crystal & system & functional & remark & Cu 2p binding energy minus that of copper substituting for hafnium in charge state -3 [eV] \\
\hline
monoclinic HfO2 & Mg–Cu complex (Mg_Hf–Cu_i), charge -1, atom: Cu with 5 O at 2.04 to 2.16 Å, 1 Mg at 2.41 Å and 1 Hf at 2.70 Å, part of the defect & HSE06 ΔSCF on r2SCAN geometries & such values missed their lab check, which had only other elements & 1.93 \\